r2SCAN+rVV10 predicts that PtTiSeSTe₂ (space group P1, triclinic) has a mean separation ⟨d⟩ between sulfur and its 3 closest neighbors of 2.418 Å.

r²SCAN gives Ga₄ZnAs₄S (space group R3m, rhombohedral) an a of 3.978 Å and a length of lattice vector c of 48.59 Å.

r2SCAN+SOC gives Vac(Si) (q = 0) (site 6 of 7) in VTi₃GeSi₇ (space group P2, monoclinic) (36-atom supercell, referenced to the pure elements) (remark: doubtful: it includes the strain energy of another functional's geometry) a formation enthalpy of 2.1 eV.

SOGGA11 gives Ni(Rh) in rhodium silicide (RhSi₂) (space group C2/m, monoclinic) (1-in-12 replacement) (remark: doubtful: it includes the strain energy of another functional's geometry) a substitutional energy of 0.8 eV.

LDA gives K₂CsAt₃ (space group P-3m1, trigonal) a direction-averaged hole mass mh (harmonic mean) of 0.890 m_0.

HSE06 predicts that V(Pt) (q = 0) (next to 5 S and 1 Te) in a sheet of Pt₃TeS₅ (27-atom supercell) has a thickness excluding van der Waals radii of 2.959 Å, an average outward relaxation of the first-neighbor shell around the defect of -0.285 Å and a largest displacement magnitude among host-lattice atoms of 2.205 Å.

r2SCAN+rVV10 gives Cr(P) (q = 0) in CrLaP₂O₈ (space group P-3, trigonal) (36-atom supercell) (remark: doubtful: the run may have ended in a false, metastable or unconverged electronic or spin state) a computed widest DOS gap near the Fermi level EF of 1.560 eV and a computed occupied-unoccupied gap of 0.000 eV.

r²SCAN predicts that the (110) surface of K2OsBr6 (space group C2/m) (11.7 Å film) has an ionization potential of 5.5 eV.

HSEsol predicts that V₂Pd₃Au₃ intermetallic (space group Fmmm, orthorhombic) has a computed band gap of 0.0 eV.

HSE06+D3(BJ) gives V(Al) (q = 0) (site 3 of 4) in ordered Ga₀.₅Al₀.₅Te₀.₅Se₀.₅ (space group P3m1, trigonal) (48-atom supercell) (remark: doubtful) a computed widest DOS gap near the Fermi level EF of 0.464 eV and a total magnetic moment per cell of 1 μ_B.

r²SCAN gives Zr substituting for W in VWCr2 (space group P4/mmm) (1 in 8) a substitutional energy of 1.3 eV.

BLYP predicts that Mg2IrZn2 (space group C2/c) has a DOS near EF (about ±0.2 eV) of 0.377 states/eV per atom.

r²SCAN gives Nb(Co) in B2 FeCo (1-in-16 replacement) a substitutional energy of 1.4 eV.

r²SCAN predicts that the (010) facet of lithium barium zirconium sulfide (Li₂Ba₂ZrS₅) (space group C2/m, monoclinic) (6.0 Å thick layer) has an E_vac − E_CBM of 3.9 eV.

r2SCAN+SOC predicts that W₇Mo₅ intermetallic (space group Cmmm, orthorhombic) has a DOS near EF (about ±0.4 eV) of 0.496 states/eV per atom.

HSE06 predicts that V(Si) (q = 0) (site 2 of 2) in JBW-type SiO₂ (supercell of 36 atoms, under silicon-rich conditions) has a formation enthalpy of 16.8 eV.